Calculated properties

Calculations on randomly placed F atoms on Si sites in TiSi (Pnma) (6.2 per 100 lattice sites, or 12% of the Si sites) with DFT (PBEsol) (remark: many defects may have changed form on relaxing) yield a root-mean-square displacement of the atoms from their lattice sites of 0.24 Å and a largest principal strain against the perfect crystal at equal volume (in any cell, uncertain by up to 2 points) of 0.9 %. Calculations on random substitution of zirconium by aluminum in Zr3Al (Pm-3m) (defect-to-lattice-site ratio 5.8:100, corresponding to 8% of the zirconium positions) with DFT (PBEsol) yield a root-mean-square displacement of the atoms from their lattice sites of 0.07 Å and a largest principal strain against the perfect crystal at equal volume (in any cell, uncertain by up to 2 points) of 0.3 %. With DFT (PBEsol), we obtain for random substitution of copper by zinc in copper (Fm-3m) (12.0 defects per 100 lattice sites) a root-mean-square displacement of the atoms from their lattice sites of 0.02 Å and a largest principal strain against the perfect crystal at equal volume (in any cell, uncertain by up to 2 points) of 0.1 %. Calculations on randomly distributed Si vacancies in scandium monosilicide (Cmcm) (defect site fraction 6.2/100 overall, 12% on Si sites, spin-polarized with FM initial guess) with DFT (PBEsol) (remark: from only two cells; relaxed without spin) yield a root-mean-square displacement of the atoms from their lattice sites of 0.05 Å and a largest principal strain against the perfect crystal at equal volume (in any cell, uncertain by up to 2 points) of 1.2 %. With DFT (PBEsol), we obtain for random substitution of ruthenium by carbon in ruthenium monosilicide (Pm-3m) (defect-to-lattice-site ratio 6.1:100, corresponding to 12% of the ruthenium positions) (remark: the lattice partly rebuilt itself on relaxing) a root-mean-square displacement of the atoms from their lattice sites of 0.46 Å and a largest principal strain against the perfect crystal at equal volume (in any cell, uncertain by up to 2 points) of 0.9 %. Calculations on chemical (antisite) disorder in cobalt disilicide (Fm-3m) (long-range order parameter S = 0.89 (S = 1 fully ordered, S = 0 fully random), ferromagnetic starting moments) with DFT (PBEsol) yield a root-mean-square displacement of the atoms from their lattice sites of 0.07 Å and a largest principal strain against the perfect crystal at equal volume (in any cell, uncertain by up to 2 points) of 0.2 %. With DFT (PBEsol), we obtain for random substitution of ruthenium by zirconium in ruthenium (P63/mmc) (12.0 defects per 100 lattice sites) a root-mean-square displacement of the atoms from their lattice sites of 0.10 Å and a largest principal strain against the perfect crystal at equal volume (in any cell, uncertain by up to 2 points) of 0.6 %.